DFT results

Sn5S2SeTe2 (C2/m, no. 12) | B3LYP+SOC | computed electronic band gap: 0.42 eV
HfCuCd (P4/nmm, no. 129) | HSE06 | computed electronic band gap: 0.00 eV
Na3MnH6 (R-3, no. 148) | r2SCAN | computed electronic band gap: 0.83 eV
Sn2GeSi5 (Pmm2) | HISS | computed electronic band gap: 0.80 eV
YGa3N4 (I-42m, no. 121) | HSE06 | computed electronic band gap: 2.91 eV
MgSi (Pnma) | vdW-DF-cx | computed electronic band gap: 0.00 eV
GaAl3N2P2 (Pm, no. 6), ε = +4.5% along [001], all other strain components zero | evGW@r2SCAN | computed electronic band gap: 1.85 eV
BaSrAgGe (R3m, no. 160) | optB88-vdW | computed electronic band gap: 0.00 eV
TiRu4Al3 (I4/mmm, no. 139) | HSEsol | computed electronic band gap: 0.00 eV
ScZn2SbS5O (P1, no. 1) | r2SCAN+rVV10 | computed electronic band gap: 0.63 eV
Pd2AgZn (P4/mmm) | vdW-DF3-opt2 | computed electronic band gap: 0.00 eV
Ti3MoCo2 (Fmm2) | HSE06 | computed electronic band gap: 0.00 eV
V2WSi6 (C222, no. 21) | HSE06 | computed electronic band gap: 0.00 eV
CdHg3SSe2Te (Cm, no. 8) | rVV10 | computed electronic band gap: 0.00 eV
GeC (P4_2/mnm, no. 136), lattice parameters set to SiC values | HSE06 | computed electronic band gap: 2.91 eV
ZnCdAt4 (P2221), +5.4% shear strain between [010] and [001] | HSEsol | computed electronic band gap: 2.52 eV